Within r2SCAN+rVV10, Hg3Te2S (Imm2) is found to have a cell volume per atom of 31.4 Å³ per atom.

AlSc3O (Pm-3m) was studied in r2SCAN+rVV10, where its cell volume per atom equals 16.6 Å³ per atom.

rock-salt hafnium(IV) carbide (Fm-3m) (spin-orbit: if heavy) was studied in the bands' velocities (r2SCAN, with PBEsol's spin-orbit correction), where its ħω_p (r2SCAN, incl. any SOC correction) equals 3.38 eV.

Within DFT (r2SCAN), Cu6YSi2 (P4/mmm) is found to have a D_calc of 7.04 g/cc, an energy relative to competing phases of 40 meV per atom, an E_coh of 4.40 eV atom⁻¹ and a Fermi-level density of states of 0.33 per eV per atom.

stannite ZnCu2SiTe4 (temperature: 900, bands: hse06, carriers: electrons, doping: 19) was studied in r2SCAN's bands fitted to HSE06's (with spin-orbit coupling), where its input bandgap (HSE06+SOC) equals 0.83 eV.

the (2 1 0) AlScTeO6 surface (P4_2nm) was studied in DFT (r2SCAN) (remark: may be polar), where its surface energy per unit area equals 1.60 J m-2.

Bi5NiBaNa3 (P2_1/m) (without spin polarization) was studied in r2SCAN+rVV10, where its cell volume per atom equals 28.6 Å³ per atom.

Within AMSET without the carriers' screening of phonons (r2SCAN's bands fitted to HSE06's, with spin-orbit coupling), α-SnSe (Pnma) is found to have a μ_e (AMSET, 600 K) of 97 cm² V⁻¹ s⁻¹, an AMSET power factor at 600 K and optimal electron doping of 26.1 μW/(cm K²), a Seebeck coefficient calculated with AMSET at 600 K and an electron concentration of 10¹⁹ cm⁻³ of -274 uV/K, a ZT at optimal n-type doping (T = 600 K, assumed κ_L) of 0.59, an AMSET-calculated n-type mobility at 600 K along the axis with the second-highest mobility of 115 cm² V⁻¹ s⁻¹ and a 1/τ_POP (electrons, pure crystal, 600 K) of 73.6 per ps.

Within DFT (r2SCAN), Sc6AsSe5 (C2/m) is found to have a cell volume per atom of 20.5 Å³ per atom.

Within DFT (r2SCAN), thallium indium sulfide-III is found to have an enthalpy of formation of -0.70 eV atom⁻¹.

Tc3Mo3NaTe3Se5 (R3) was studied in r2SCAN with spin-orbit coupling, where its r2SCAN spin splitting at the valence band maximum equals 7 meV, its r²SCAN linear spin-splitting constant α_VBM equals 0.07 eV Å, its r2SCAN Rashba fraction of the VBM spin texture equals 0.00 %, its fraction of the valence-band-edge spin texture along a single axis (r2SCAN) equals 100 % and its r2SCAN overall share of valence-band-edge spins along a single axis equals 100 %.

BiMg3N (P6_3/mmc) was studied in DFT (r2SCAN), where its enthalpy of formation equals -0.64 eV atom⁻¹.

Within DFT (r2SCAN), Hf3MgCaC2O3 (R3m) is found to have a bulk modulus B_0 of 183 GPa.

Within r2SCAN with spin-orbit coupling, ordered GeSe0.8S0.2 (C2/m) is found to have a signed inversion gap at the r2SCAN level (positive if normal, negative if inverted) of 0.09 eV.

Within Boltzmann equation in PET-MAD, on a structure that the potential relaxed and DFT didn't, Zr3O4S2 (I4/mmm) (temperature: 300) is found to have a coherence fraction κ_C/κ_L at 300 K (MLIP, BTE) of 5.06 %, a four-phonon scattering fraction for heat-carrying phonons at 300 K (BTE, MLIP) of 4.4 %, a mean free path above which phonons carry half of the heat at 300 K (Boltzmann transport, machine-learned potential) of 15.9 nm, a κ_L along a at 300 K (MLIP, BTE) of 12.21 W/m-K, a b-axis lattice thermal conductivity at 300 K (machine-learned interatomic potential, phonon BTE) of 12.21 W/m-K and a lattice thermal conductivity κ_L in the c direction at 300 K from the phonon BTE with a machine learning interatomic potential of 5.42 W/m-K.

Nb3As2Te2 (P-3m1) was studied in r2SCAN+rVV10, where its net spin moment equals 0.00 μ_B/atom.

Within DFT (r2SCAN), the (0 0 1) SnAl2Se surface (I-42d) is found to have a surface energy per unit area of 0.66 J m-2.

alpha-strontium carbodiimide was studied in an optimally tuned hybrid with spin-orbit coupling, where its calculated electronic band gap equals 6.30 eV.

Within r2SCAN+rVV10, AlGa3Li2As2Te4 (P-4m2) is found to have a D_calc of 4.70 g/cc, an energy relative to competing phases of 27 meV per atom and an E_coh of 3.32 eV atom⁻¹.

BeW6O12 (R3) was studied in DFT (PBEsol), where its cell volume per atom equals 12.1 Å³ per atom.

W4Nb3ZrMgLi3O24 (P2) was studied in DFT (r2SCAN), where its net spin moment equals 0.00 μ_B/atom.

Within r2SCAN+rVV10, Cs7AgPb8 (Pa-3) is found to have a cell volume per atom of 47.0 Å³ per atom.

The (101) surface of MgZnSi2N4 (P21) was studied in DFT (r2SCAN) (remark: may be polar), where its surface energy per unit area equals 2.33 J m-2.

Within r2SCAN+rVV10, Y3Se4 (Cmmm) is found to have an a-axis plasma frequency of 3.16 eV, a ħω_p,b of 3.82 eV, a plasma energy along the c direction of 3.91 eV and an ω_p (maximum over directions) of 3.91 eV.